Calculated properties

With HSE06 hybrid DFT, we obtain for Na as an interstitial at the interface of Si0.5Ge0.5 on Si(110) (1.19×10¹⁴ per cm²) (remark: the alloy is an ordered stand-in) an interstitial site energy in the bulk-like region of Si, referenced to the main interfacial site of 0.26 eV, an energy difference, interfacial interstitial minus principal interface site of 0.00 eV and a ΔE (interstitial in Si0.5Ge0.5 interior minus main interface site) of -0.01 eV.

Calculations on C-for-As substitution at the Pd/GaAs interface, Pd(001) on GaAs(001) (1.56×10¹⁴/cm²) with r2SCAN meta-GGA (remark: an idealized interface; this method failed its lab check on Si and Ge) yield an energy change on moving the impurity from the main interface site to the As site in the bulk of GaAs of 0.73 eV, a relative energy when substituting for As in the 8th GaAs atomic layer (main interface site = 0) of 0.62 eV, a relative energy E_rel at the arsenic site in the 4th atomic plane of GaAs (main interface site as reference) of 0.34 eV and a dopant energy on the As lattice site in the second GaAs atomic layer from the interface, relative to the primary interface site of 0.00 eV.